Calculated properties

formula; symmetry; functional; computed bandgap energy [eV]
MgAlSiN3; P2_1; DD-r2SCANH; 6.6